DFT results

formula  space group  method  result
KCaN  P4/nmm  r²SCAN  crystallographic density Dx 2.48 g/cm^3; decomposition energy ΔEd (compound minus competing phases) 207 meV atom⁻¹; cohesive energy 2.94 eV per atom
ordered Te3BrCl  P-1  r2SCAN+D4  crystallographic density Dx 4.67 g/cm^3; decomposition energy ΔEd (compound minus competing phases) 44 meV atom⁻¹